At the r2SCAN meta-GGA level, Ir migration by the vacancy mechanism in Ti3SiC2 (space group P63/mmc) (on Si's site, paired with a vacancy of Si) (remark: not checked against measurements; the host rearranges differently round the pair and the lone vacancy) shows a solute-vacancy binding energy (positive if they attract) of 0.07 eV.
At the optB86b-vdW on r2SCAN geometries level, vacancy-mediated Sb diffusion in WC (space group #187) (on C's site, paired with a vacancy of C) (remark: not checked against measurements) shows a solute-vacancy binding energy (positive if they attract) of 0.23 eV.